First-principles data

Within HSE06+D3(BJ), a P(C) center in Ta2CSeTe [No. 156] (1 out of 7) is found to have an average DOS within approximately ±0.4 eV of the Fermi level of 0.200 states/eV per atom.

Within r2SCAN+SOC, Ir3Rh3Pt2Al8 [No. 42] is found to have an average DOS within approximately ±0.4 eV of the Fermi level of 0.261 states/eV per atom.

A neutral Te vacancy (site 3 of 3) in Hf5Se7Te3 [P3m1] (45-atom cell) was studied in rev-vdW-DF2, where its average DOS within approximately ±0.4 eV of the Fermi level equals 0.292 states/eV per atom.

a Mg2CdZnSe4(010) slab [No. 8] (film thickness 6.3 Å) was studied in DFT-PBEsol, where its calculated VBM–CBM gap equals 2.3 eV.

Within MS1, a GeSiN2O(010) slab [No. 9] (film thickness 8.5 Å) is found to have an EA of 3.8 eV.

Within DFT-PBEsol, Bi substituting for Se in a sheet of MgPSe3 (1 in 24) is found to have a net spin magnetic moment per cell of 1 μ_B and a maximum spin magnetic moment on a single atom of 0.229 μ_B.

Within r2SCAN+SOC, RuSn2 [No. 140] is found to have an average DOS within approximately ±0.4 eV of the Fermi level of 0.618 states/eV per atom.

Within DFT-r2SCAN, Sc4In2O [No. 139] is found to have an average DOS within approximately ±0.4 eV of the Fermi level of 0.546 states/eV per atom.

Within rVV10, Pt3TeS2Se3 [No. 156] (remark: doubtful) is found to have an average DOS within approximately ±0.4 eV of the Fermi level of 0.321 states/eV per atom.

Within DFT-r2SCAN, InAlBP3 [No. 31] is found to have a unit cell dimension a of 3.716 angstrom, a lattice constant b of 11.44 angstrom and a lattice parameter c of 5.283 angstrom.

Within DFT-r2SCAN, Ba2In2AsP [Pmn21] is found to have a mean As–neighbor distance (2 nearest neighbors) of 2.759 angstrom.

A neutral Pd(i) center in YPd2Sn [No. 194] (32-atom simulation cell, with respect to the elemental phases) was studied in DFT-HSE06 (remark: doubtful: it includes the strain energy of another functional's geometry), where its formation energy equals -0.5 eV.